[r2SCAN] Ca4O3F2 (C2/m, #12): occupation n_2p per O atom = 5.4, occupied O 2p band center relative to the valence band maximum = -0.75 eV, occupation n_2p per F atom = 5.8, occupied F 2p band center relative to the valence band maximum = -4.29 eV
[r2SCAN] CaSi (Cmcm, #63): occupation n_3p per Si atom = 3.6, occupied Si 3p band centre relative to EF = -2.68 eV
[r2SCAN+rVV10] In2SiTe6 (C2/c): occupation n_5p per Te atom = 4.2, occupied Te 5p band center relative to the valence band maximum = -2.38 eV
[r2SCAN] Zr6VSb2 (P-62m, #189): occupation n_5p per Sb atom = 3.7, occupied Sb 5p band centre relative to EF = -3.62 eV
[r2SCAN] K3Sn(HF2)F6 (C2/c, #15): occupation n_3p per K atom = 6.0, occupied K 3p band center relative to the valence band maximum = -8.96 eV, occupation n_5s per Sn atom = 0.5, occupied Sn 5s band center relative to the valence band maximum = -5.07 eV, occupation n_5p per Sn atom = 0.7, occupied Sn 5p band center relative to the valence band maximum = -2.81 eV
[r2SCAN] Co2NiAl4 (R-3m, #166): occupation n_3d per Co atom = 8.2, occupied Co 3d band centre relative to EF = -1.51 eV, occupation n_3d per Ni atom = 8.9, occupied Ni 3d band centre relative to EF = -2.30 eV, occupation n_3p per Al atom = 2.2, occupied Al 3p band centre relative to EF = -3.84 eV
[r2SCAN] TaNb6Sb (Pm-3, #200): occupation n_5p per Sb atom = 3.4, occupied Sb 5p band centre relative to EF = -4.31 eV
[r2SCAN] Y2HfZrP4 (P2/m, #10): occupation n_4d per Y atom = 2.1, occupation n_5d per Hf atom = 2.9, occupation n_4d per Zr atom = 2.9, occupation n_3p per P atom = 3.9, occupied P 3p band centre relative to EF = -3.62 eV
[r2SCAN] Hf4AgIn (Cmmm): occupation n_5d per Hf atom = 3.1, occupied Hf 5d band centre relative to EF = -1.76 eV, occupation n_4d per Ag atom = 9.7, occupied Ag 4d band centre relative to EF = -5.15 eV, occupation n_5s per In atom = 1.2, occupied In 5s band centre relative to EF = -6.17 eV
[r2SCAN+rVV10] BaCaMgAsP (Cmc2_1, #36): occupation n_3p per P atom = 5.0, occupied P 3p band center relative to the valence band maximum = -1.62 eV
[r2SCAN+U] Cs7Ni4F15 (P2_1/c, #14): occupation n_5p per Cs atom = 5.9, occupied Cs 5p band center relative to the valence band maximum = -5.77 eV, occupation n_3d per Ni atom = 8.2, occupied Ni 3d band center relative to the valence band maximum = -1.59 eV, occupation n_2p per F atom = 5.8, occupied F 2p band center relative to the valence band maximum = -2.21 eV
[r2SCAN+U] Na3FePd2O6 (P-1, #2): occupation n_3d per Fe atom = 5.7, occupied Fe 3d band center relative to the valence band maximum = -6.64 eV, occupation n_4d per Pd atom = 8.2, occupied Pd 4d band center relative to the valence band maximum = -3.48 eV, occupation n_2p per O atom = 5.1, occupied O 2p band center relative to the valence band maximum = -3.70 eV
[r2SCAN+rVV10] Rb2CePaTe4 (P2/m, #10): occupation n_4p per Rb atom = 6.0, occupied Rb 4p band centre relative to EF = -12.66 eV, occupation n_5d per Ce atom = 1.8, occupation n_4f per Ce atom = 1.3, occupied Ce 4f band centre relative to EF = -0.86 eV, occupation n_6d per Pa atom = 2.3
[r2SCAN] ScZrRuGa (P4mm): occupation n_4s per Ga atom = 1.2, occupied Ga 4s band centre relative to EF = -6.90 eV, occupation n_4p per Ga atom = 2.4, occupied Ga 4p band centre relative to EF = -2.72 eV
[r2SCAN] Ba2InSn (P2_1/m, #11): occupation n_5s per Sn atom = 1.6, occupied Sn 5s band center relative to the valence band maximum = -6.64 eV, occupation n_5p per Sn atom = 3.7, occupied Sn 5p band center relative to the valence band maximum = -1.26 eV
[r2SCAN+rVV10] LaYPTe (R3m, #160): occupation n_5d per La atom = 2.1, occupation n_4f per La atom = 0.2, occupied La 4f band centre relative to EF = -2.34 eV, occupation n_4d per Y atom = 2.0, occupation n_3p per P atom = 3.8, occupied P 3p band centre relative to EF = -2.82 eV
[r2SCAN] Na3PaSn2S6 (C2/m, #12): occupation n_6d per Pa atom = 2.8, occupation n_5f per Pa atom = 1.6, occupied Pa 5f band center relative to the valence band maximum = -1.80 eV, occupation n_5s per Sn atom = 1.9, occupied Sn 5s band center relative to the valence band maximum = -4.99 eV, occupation n_5p per Sn atom = 1.6
[r2SCAN] LiHo3Ge2O8F2 (C2/c, #15): occupation n_2p per O atom = 5.0, occupied O 2p band center relative to the valence band maximum = -1.80 eV, occupation n_2p per F atom = 5.6, occupied F 2p band center relative to the valence band maximum = -3.21 eV
[r2SCAN] Hf4CoSi (P4/mcc, #124): occupation n_5d per Hf atom = 3.1, occupied Hf 5d band centre relative to EF = -1.77 eV, occupation n_3d per Co atom = 7.9, occupied Co 3d band centre relative to EF = -1.93 eV, occupation n_3p per Si atom = 3.0, occupied Si 3p band centre relative to EF = -3.21 eV
[r2SCAN] Sc4Cr2Ga3C3 (C2/c): occupation n_3d per Sc atom = 1.8, occupied Sc 3d band centre relative to EF = -2.42 eV, occupation n_3d per Cr atom = 5.0, occupied Cr 3d band centre relative to EF = -2.32 eV, occupation n_4s per Ga atom = 1.2, occupied Ga 4s band centre relative to EF = -6.23 eV
[r2SCAN] La2Pt4Ga3As (P-4m2, #115): occupation n_4p per As atom = 3.4, occupied As 4p band centre relative to EF = -4.42 eV
[r2SCAN] LaAu2GaAl (I-4m2, #119): occupation n_4s per Ga atom = 1.2, occupied Ga 4s band centre relative to EF = -6.62 eV, occupation n_4p per Ga atom = 2.4, occupied Ga 4p band centre relative to EF = -3.28 eV, occupation n_3p per Al atom = 2.2, occupied Al 3p band centre relative to EF = -3.32 eV
[r2SCAN] Ba2Rh3Sn5 (Ibam): occupation n_5p per Sn atom = 2.8, occupied Sn 5p band centre relative to EF = -2.74 eV
[r2SCAN] Ni3InAs (Pbcm, #57): occupation n_4s per As atom = 1.6, occupied As 4s band centre relative to EF = -12.51 eV, occupation n_4p per As atom = 3.7, occupied As 4p band centre relative to EF = -5.25 eV